1. K₂SnH₆ (potassium tin hydride) (P-3m1): OFR2 cell volume per atom 14 A^3/atom
2. CaLuZn4 (F-43m): PBEsol DOS within ~0.2 eV of EF 0.416 states/eV per atom, shear modulus (VRH average) 45.27 GPa, Young's modulus (Voigt–Reuss–Hill average) 111.4 GPa, C11 121.4 GPa, C12 42.77 GPa, C44 49.73 GPa